Simulation summary

With LAK on r2SCAN geometries, we obtain for an O atom (bonded to 3 In; 3.77 Å from the defect) at interstitial H (charge +1; as a hydroxyl; nearest metals In at 2.4 Å, Zn at 2.5 Å, Zn at 2.6 Å, In at 2.6 Å and Ga at 2.7 Å) in glassy InGaZnO4 (remark: such values missed their lab check; a learned potential made the glass; the sign means little, as η is near 1) a C_Q (e²qQ/h) of ¹⁷O of -4.06 MHz.